Calculations on Al2BAs2Sb [Imm2] (on the lattice of Ga2BAs2Sb) with r2SCAN meta-GGA yield an average nearest-neighbor distance ⟨d_NN⟩ of 2.247 Å and a ⟨d⟩ from the Al site to its 4 NNs of 2.495 Å.
With r2SCAN meta-GGA, we obtain for scheelite-type SrMoO4 (+4.5% biaxial strain in the (100) plane, other dimensions held) an average nearest-neighbor distance ⟨d_NN⟩ of 1.927 Å, a shortest Mo–neighbor distance in the first coordination shell of 1.778 Å and a first-shell Mo bond distance (max.) of 1.782 Å.